DFT results

DFT-r2SCAN gives monolayer SnS in the SnS-type structure (under -2% biaxial strain, relaxed from a polar initial structure) (remark: not checked against measurements) an armchair-direction 2D stress (positive in tension) of -0.63 N/m and a zigzag 2D stress σ_zig (positive = tensile) of -1.21 N/m.
DFT (LDA) predicts that single-layer SnSe with the SnS-type structure (under +2% biaxial strain, relaxed from a polar initial structure) (remark: not checked against measurements) has an armchair-direction 2D stress (positive in tension) of 1.13 N/m and a zigzag 2D stress σ_zig (positive = tensile) of 1.45 N/m.
DFT-r2SCAN gives single-layer GeSe with the SnS-type structure (under -1% biaxial strain, relaxed from a polar initial structure) (remark: not checked against measurements) an armchair-direction 2D stress (positive in tension) of -0.35 N/m and a zigzag 2D stress σ_zig (positive = tensile) of -0.69 N/m.